amorphous Tb₂O₃ on ML WS₂ | dielectric-dependent PBE0 (remark: a learned potential made the glass; this method failed its lab check; 4f levels left out) | calculated band-gap energy of the gate insulator: 5.158 eV
interface between Pt₃In and AlN(0001̄) | DFT-r2SCAN | interfacial energy γ: 1.68 J m-2
crystalline MoW deposited on amorphous Al₂O₃, interfacial oxygen 7 nm⁻² | r2SCAN with HSE06 band edges (remark: a learned potential made the glass; doubtful) | p-type Schottky barrier height: 3.265 eV
B-on-Al or B-on-Ga substitutional defect at the interface of Al₀.₅Ga₀.₅As on (001) GaAs, sheet concentration of 0.78×10¹⁴ atoms/cm² | DFT-r2SCAN | segregation energy E_seg from the GaAs interior: 0.00 eV | segregation energy E_seg from the Al₀.₅Ga₀.₅As interior: -0.05 eV | change in the band offsets of Al₀.₅Ga₀.₅As relative to GaAs: 0.00 eV
Mo₃B₂(100)/Mg₃Nb₆O₁₁(011̄2) interface | r2SCAN+rVV10 | shortest interatomic distance across the interface: 1.94 angstrom | interface dipole Δ: 1.22 eV
P4/nmm Ta2Se(001) on I41/a CaWO4(001) | r2SCAN+rVV10 | shortest interatomic distance across the interface: 3.11 angstrom | interface dipole Δ: -0.08 eV
interface between Nb(110) and Si-terminated Ti₃SiC₂(0001) (312 MAX structure) | r2SCAN+rVV10 (remark: this method failed its lab check) | work of separation: 4.94 J m-2 | adhesion energy W_ad (capped at twice the metal's surface energy): 4.94 J m-2 | contact angle (CA): 7 degrees
ML WSi₂N₄ supported on Bi(011̄2) | r2SCAN+rVV10 | unrelaxed work of adhesion: 0.294 J m-2 | WF of the contact: 4.186 eV | vacuum level shift on adding the 2D layer: -0.304 eV
ML MoSSe (S side down) supported on Hf(101̄0) | r2SCAN+rVV10 (remark: the sheet didn't stay whole) | unrelaxed work of adhesion: 6.155 J m-2 | interface distance d: 1.303 angstrom | WF of the contact: 4.005 eV | vacuum level shift on adding the 2D layer: 0.679 eV
junction between SrGeO₃ and LaₓBi₁₋ₓGaO₃ (x = 0.5), strained to SrTiO₃ (001) | a dielectric-dependent hybrid+SOC | valence band step from La₀.₅Bi₀.₅GaO₃ to SrGeO₃: -0.549 eV | calculated energy gap of SrGeO₃: 2.206 eV | calculated energy gap of La₀.₅Bi₀.₅GaO₃: 4.110 eV
amorphous Si₀.₉Al₀.₁O₁.₁₉N₀.₅₁ on GaN | r2SCAN with hybrid band edges (remark: a learned potential made the glass; this method failed a lab check: barrier for electrons) | conduction band step from GaN to Si₀.₉Al₀.₁O₁.₁₉N₀.₅₁: 3.015 eV
crystalline Zr₃TiN₄ deposited on amorphous HfO₂, interfacial oxygen 7 nm⁻² | DFT-r2SCAN (remark: a learned potential made the glass; this method failed its lab check) | effective work function (EWF): 4.361 eV
largely disordered IrZr deposited on amorphous HfO₂, interfacial oxygen 4.5 nm⁻² | DFT-r2SCAN (remark: a learned potential made the glass) | metal work function after separation from the dielectric: 3.954 eV
amorphous SiO₂ on InAs | DFT-r2SCAN (remark: a learned potential made the glass; this method failed its lab check) | insulator mass density ρ: 2.308 g/cm³ | high-frequency dielectric constant of the insulator: 2.179
Nb₃Rh deposited on amorphous ZrO₂ | DFT-r2SCAN (remark: a learned potential made the glass; this method failed a lab check: effective work function on HfO₂) | effective work function (EWF): 3.989 eV
interface between Ba(110) and N-terminated Ta₂N(1̄21̄1) (ε-Fe2N structure) | r2SCAN+rVV10 | work of separation: 1.59 J m-2 | adhesion energy W_ad (capped at twice the metal's surface energy): 0.80 J m-2 | contact angle (CA): 0 degrees | interface spacing: 1.79 angstrom
crystalline OsRu deposited on amorphous Al₂O₃, interfacial oxygen 4.5 nm⁻² | DFT-r2SCAN (remark: a learned potential made the glass) | metal work function after separation from the dielectric: 5.703 eV | unrelaxed W_sep: 1.363 J m-2
P42/mnm RuO2(101) on Pnnm FeAs2(010) | r2SCAN+rVV10 with HSE06 band edges (remark: this method failed a lab check: a barrier's change between two metals on one substrate) | n-type Schottky barrier height: 0.35 eV | p-type Schottky barrier height: 0.97 eV
interface between CoSi₂ and CdS(101̄0) | DFT-r2SCAN | interfacial energy γ: 1.62 J m-2
crystalline PdRe deposited on amorphous ZrO₂, interfacial oxygen 2 nm⁻² | r2SCAN with HSE06 band edges (remark: a learned potential made the glass; doubtful) | p-type Schottky barrier height: 3.212 eV
interface between Rh(111) and TiO₂(100) (rutile structure) | r2SCAN+rVV10 | interface spacing: 1.97 angstrom
Sb(0001)/TlF(100) interface | r2SCAN+rVV10 (remark: this method failed a lab check: work of separation) | work of separation: 0.30 J m-2
interface between Sn(100) and PbWO₄(101) (scheelite structure) | r2SCAN+rVV10 (remark: this method failed a lab check: a work of adhesion's change between two substrates) | work of separation: 0.39 J m-2 | adhesion energy W_ad (capped at twice the metal's surface energy): 0.39 J m-2 | contact angle (CA): 110 degrees
a-SiO₂/largely crystalline HfO₂ stack with a dipole layer of 50% Tb/50% Tm oxide | r2SCAN with HSE06's opening (remark: a learned potential made the glass; 4f levels left out) | calculated electronic band gap of the slab model: 4.960 eV